Calculated properties

| Crystal | Space group | Case | Functional | Remark | Result |
|---|---|---|---|---|---|
| amorphous Ga2O3 | - | O atom (bonded to 3 Ga; 2.66 Å from the defect) at interstitial H (charge -1; as H on metal; nearest metals Ga at 1.5 Å, Ga at 2.6 Å, Ga at 2.6 Å, Ga at 2.7 Å and Ga at 3.4 Å) | LAK on r2SCAN geometries | such values missed their lab check; a learned potential made the glass; usually not the lowest form at this charge | ¹⁷O quadrupolar coupling constant C_Q 4.96 MHz |
| hydroxylated (1̄11) surface of monoclinic HfO₂ with 2.3 terminal and 2.3 bridging OH groups per nm² | - | C atom (in C9H23HfN3; bonded to 2 H, N and C; one of 2 alike) of the adsorbed product of the step O-Hf(NEtMe)3* + O → O-Hf(NEtMe)2(NMeCHMe)* + OH (earlier: Hf(NEtMe)4 binds at O-H and loses NEtMe as HNEtMe), surface coverage 0.76 nm⁻² | r2SCAN ΔSCF on r2SCAN+rVV10 geometries | not checked against measurements; the product may have lower forms | ΔBE(C 1s) vs. gas-phase TEMAHf (reference C bonded to 2 H, N and C) -0.45 eV; initial-state part of the C 1s binding-energy shift relative to C bonded to 2 H, N and C in gaseous Hf(NEtMe)4 0.64 eV; final-state effect on the C 1s core-level binding-energy shift relative to C bonded to 2 H, N and C in gas-phase tetrakis(ethylmethylamido)hafnium (TEMAH) -1.09 eV |
| an O vacancy with added N near the interface of amorphous HfO2 on amorphous InGaZn4O7 | - | 0.2 Å into the amorphous HfO2 from interface 1 | hybrid DFT (HSE06) | one site in one model; includes a wider rearrangement of the stack; this method missed its lab check | defect level (+4/+2) above E_V of a-InGaZn₄O₇ 1.89 eV |
| amorphous InGaZnO₄ quenched at 3 K/ps | - | O atom (neighbours Ga at 1.77 Å (which has 3 O), Ga at 1.83 Å (4 O), Zn at 2.08 Å (5 O); 3.12 Å from the defect) at an O vacancy (charge +2; the missing O was bonded to 1 In, 1 Ga and 1 Zn; nearest metals In at 2.1 Å, Ga at 2.4 Å, Zn at 2.7 Å, Ga at 3.6 Å and Ga at 3.7 Å) | LAK on r2SCAN geometries | such values missed their lab check; a learned potential made the glass; includes a lasting rearrangement of the glass | ¹⁷O quadrupolar coupling constant C_Q 5.63 MHz; η (EFG) 0.59 |
| amorphous SiOₓ with x = 1.5 (modelled as Si44O66) | - | reaction Si-Si + HCl → Si-Cl + H-Si of one molecule with one Si-Si bond, lowest found in a search over such bonds | r2SCAN+rVV10 | this method missed its lab check on reaction energies; the glass is a bond-switching model | reaction energy ΔE referenced to the isolated molecule and the bare glass, negative if favorable -1.16 eV |
| NiAl(s) formation via Ni(CH₂CHCH₂)₂(g) + 3 Al(CH₃)₃(g) → NiAl(s) + 2 Al(CH₂CHCH₂)(CH₃)₂(g) + 5 CH₃(g) | - | - | RPBE//rev-vdW-DF2 | this method missed its lab check, putting depositions too far uphill | electronic reaction energy ΔE_r 6.58 eV; Δ_rG at 200 °C, p_i = 1 bar for every gas 4.31 eV; Δ_rG at 300 °C, p_i = 1 bar for every gas 3.91 eV; Δ_rG at 400 °C, p_i = 1 bar for every gas 3.52 eV |
| a Ga vacancy with added H near the interface of Al2O3 on GaN(0001) | - | 0.8 Å into the GaN from interface 1, the Ga face, (0001), of GaN against Al2O3 | HISS | one site in one model; a metastable level in HSE06; includes a wider rearrangement of the stack; a broken-symmetry spin state; the same calculation in HSE06 missed its lab check | energy of the +1/0 transition level relative to the valence-band edge of GaN 0.77 eV |
| bare, unpassivated NiSi(010) (space group No. 62, Pnma setting, b shortest) | - | C atom (bonded to H, C and Co, and to Si of the surface) of intact adsorbed dicobalt hexacarbonyl tert-butylacetylene, surface coverage 0.44 nm⁻² | r2SCAN on r2SCAN+rVV10 geometries | the thin slab distorts; the surface is metastable, as it has a lower form; partly dissociated, with a bond stretched by over 18%; a bond of the surface opens | C Bader charge (ground state) -0.95 e; Q_Bader of C (final state, incl. core-hole charge) -1.57 e; number of electrons gained by the adsorbate on core-hole formation from Bader analysis, which overestimates the charge transfer 0.75 |
| subsurface interstitial O in the TiN(100) slab | - | oxygen overlayer of 5.6 atoms/nm² (4 per cell), most loosely bound atom at its most stable interstitial site 2.15–4.3 Å deep, others left adsorbed | rev-vdW-DF2 | metastable, as a structure with a displaced host atom lies over 1 eV lower | maximal host-lattice displacement u_max produced jointly by all O atoms in the cell 0.81 Å; lattice distortion energy of the host per cell, induced by all O atoms together 8.12 eV |
| m-zirconia | - | Ge_{Zr}-Ga_{Zr} pair, charge 0, spin 1/2, about C1 symmetry, nucleus: Zr with 7 O at 2.02 to 2.37 Å, 2.37 Å from the atom with the most spin | hybrid DFT (HSE06) | a lower, rearranged state exists; the isotropic part is numerically unsure by about 3 MHz; the isotropic part lacks core polarization | a_iso(⁹¹Zr) -5.60 MHz |
| platinum | Fm3̄m | vacancy-trapped sulfur, equilibrated vacancies, P_S₂ = 1 bar, provided no compound phase forms | PBEsol on rescaled r2SCAN geometries | not checked against measurements; run without spin, though r2SCAN would give the crystal moments | log10 of the equilibrium concentration of dissolved S in atoms per host atom at 100 °C -7.8; log10 of the equilibrium concentration of dissolved S in atoms per host atom at 400 °C -6.0; log10 of the equilibrium concentration of dissolved S in atoms per host atom at 800 °C -5.1 |
| elementary step Si₃H₈* → SiH₃SiH₂* + SiH₃* on CoSi(100) (Co/Si termination) precovered with 3.4 CH₂CHCH₂ per nm² | - | slab cell with a surface area of 1.17 nm² | optB88-vdW//rev-vdW-DF2 | not checked against measurements; the layer rearranges into a higher form than its reference, and a lower one may exist; it may split as it lands | ΔE of reaction with adsorbates at infinite separation -0.54 eV |
| cyclo[C(CH₂CH₃)CH₂CH₂CH₂CH₂](ads) on CoSi₂(110), Co/Si-terminated | - | - | rev-vdW-DF2 | this method missed its lab check | ΔE_f [CH₄(g)/H₂(g) reference] 4.61 eV |
| wet etching of the Si-C bond of SiF₃-CH=CH₂ by OH⁻ (cluster for a low-k film before or after plasma treatment) | - | 1 M etchant, 3 more waters treated explicitly, associative channel | ωB97M-V/C-PCM//B3LYP-D4 | this method missed its lab check; no saddle was found, so a constrained structure stands in for it; in ωB97M-V/SMD it lies below a neighboring minimum, so is no barrier from that side | G(TS1) − G(separated reactants) for Si–O bond formation with H transfer at 25 °C 39.0 kJ mol⁻¹ |
| atomic N overlayer on the mixed Si–Ti-terminated (210) facet of TiSi | - | axes b < c < a, 10.3 N atoms/nm² | r2SCAN+rVV10 on rescaled rev-vdW-DF2 geometries | the same calculation in rev-vdW-DF2 missed its lab check on pure metals; the layer reconstructs the surface, and other reconstructions may be lower; metastable, as a structure with one of the layer's atoms under the surface lies lower | layer adsorption energy per N atom, referenced to NH₃(g) minus 3/2 H₂(g), exothermic negative -0.16 eV |
| 2H-WSe2 (P63/mmc) with O on 2.08% of the Se sites (6.7×10²⁰ cm⁻³) | - | bulk layered crystal, periodic array of neutral dopants, at the undoped r2SCAN+rVV10 lattice, no spin-orbit coupling | r2SCAN on r2SCAN+rVV10 geometries | not checked against measurements | number of free carriers per dopant atom in the host bands 0.00 |